compound & symmetry & case & method & interatomic distance d_F–Zn from the defect F, averaged over 3 adjacent Zn atoms [Å] \\
\hline
wurtzite ZnO & P6_3mc, #186 & F–vacancy complex (F_O–V_O), defect charge +1, Cs point symmetry & RPBE at r²SCAN's lattice & 2.150 \\